Simulation summary

Within rev-vdW-DF2, solid Al(CH2SiMe3)3 (CH2SiMe3 has SMILES C[Si](C)(C)[CH2-]) (molecular crystal, P-1 symmetry, primitive-cell Z = 2, hypothetical structure with the In analogue as template) is found to have a mean Al-C bond length of 2.004 Å, a shortest intermolecular C-H contact of 2.70 Å, a shortest intermolecular H-H contact of 2.15 Å, a shortest intermolecular C-C contact of 3.39 Å and a shortest intermolecular Al-Al contact of 2.83 Å.